When a (001)-oriented slab of Nb (~14 Å thick) is calculated with HSE12, the vacuum work function is 4.7 eV. We ran SCAN+rVV10 on the Ba4Au3(10-11) surface [R-3m] (9.4 Å slab) and found that its vacuum work function is 2.6 eV. When the YPd3Au4(100) surface [Immm] (9.9 Å slab) is calculated with HSE, the vacuum work function is 4.4 eV. We ran r²SCAN on the (110) surface of Ti4TaRu3Al2 [P4mm] (8.5 Å film) and found that its vacuum work function is 4.5 eV.